Computed values

According to DFT (r2SCAN), LiZnPS4 (I-4) (at 1 GPa) has a low-frequency dielectric constant of 7.2. At the MACE-MPA-0 (machine-learned potential) level, ordered ScAl0.5Ga0.5O3 (Cm, #8) shows a volume of 11.3 Å^3/atom.